First-principles data

We ran rev-vdW-DF2 on HF* → F* + H* on Ru(0001) (remark: this method missed its lab check) and found that its ETS − EIS, with the adsorbed reactant as initial state is 0.35 eV and its ETS − E(gas-phase reactant) is 0.13 eV.